* orthorhombic PtCo5Fe6 [Pmmm, no. 47]: SevenNet-l3i5 (machine-learned potential) (remark: doubtful: it relaxed to a cell whose proportions differ from the given one's by over 8%; without LO-TO splitting) maximum zone-center phonon frequency (no LO-TO splitting) 328 cm⁻¹
* omeiite (OsAs2): DFT-PBEsol (remark: without LO-TO splitting) maximum zone-center phonon frequency (no LO-TO splitting) 322 cm⁻¹
* tetragonal MoMgSr2O6, +2.4% uniaxial strain along [100], other dimensions held: DFT-PBEsol (remark: without LO-TO splitting) maximum zone-center phonon frequency (no LO-TO splitting) 790 cm⁻¹
* trigonal ZnMg2O3 [P-3m1, no. 164]: DFT-PBEsol (remark: without LO-TO splitting) maximum zone-center phonon frequency (no LO-TO splitting) 597 cm⁻¹
* CaF2-type CoSi2, -1.5% biaxial strain in the (001) plane: DFT (LDA) (remark: without LO-TO splitting) maximum zone-center phonon frequency (no LO-TO splitting) 365 cm⁻¹
* trigonal SnSi5 [P3m1, no. 156], +3.6% shear strain between [0001] and [11-20]: DFT-PBEsol (remark: without LO-TO splitting) maximum zone-center phonon frequency (no LO-TO splitting) 480 cm⁻¹
* monoclinic Ga2BeO4 [P21/m, no. 11], +2.4% biaxial strain in the (001) plane: GFN1-xTB (tight binding) (remark: without LO-TO splitting) maximum zone-center phonon frequency (no LO-TO splitting) 665 cm⁻¹
* hexagonal Na6CSe [P-6m2, no. 187]: MACE-MPA-0 (machine-learned potential) (remark: without LO-TO splitting) maximum zone-center phonon frequency (no LO-TO splitting) 313 cm⁻¹
* cubic InTe [Fm-3m, no. 225], +0.5% biaxial strain in the (001) plane: SevenNet-0 (machine-learned potential) (remark: without LO-TO splitting) maximum zone-center phonon frequency (no LO-TO splitting) 54 cm⁻¹
* hexagonal LaSr [P-6m2, no. 187]: AM05 (remark: without LO-TO splitting) maximum zone-center phonon frequency (no LO-TO splitting) 114 cm⁻¹
* ZnHgSTe [P3m1]: Stillinger-Weber (force field) (remark: without LO-TO splitting) maximum zone-center phonon frequency (no LO-TO splitting) 400 cm⁻¹
* tetragonal ScSr2S3F [I4mm, no. 107]: SevenNet-0 (machine-learned potential) (remark: without LO-TO splitting) maximum zone-center phonon frequency (no LO-TO splitting) 326 cm⁻¹
* cubic Sn2Au [Fm-3m, no. 225], on the lattice of AuAl2: PET-MAD-S 1.6 (machine-learned potential) (remark: without LO-TO splitting) maximum zone-center phonon frequency (no LO-TO splitting) 202 cm⁻¹
* Ge3Si5 [Cm], +0.75% uniaxial strain along [100]: PET-OMat-S (machine-learned potential) (remark: without LO-TO splitting) maximum zone-center phonon frequency (no LO-TO splitting) 477 cm⁻¹
* SnZrSe4, 2D sheet: MACE-MPA-0 (machine-learned potential) (remark: without LO-TO splitting) maximum zone-center phonon frequency (no LO-TO splitting) 205 cm⁻¹
* GaAl2Sb3 [P3m1], +2.4% uniaxial strain along [0001], other dimensions held: DFT-PBE (remark: without LO-TO splitting) maximum zone-center phonon frequency (no LO-TO splitting) 301 cm⁻¹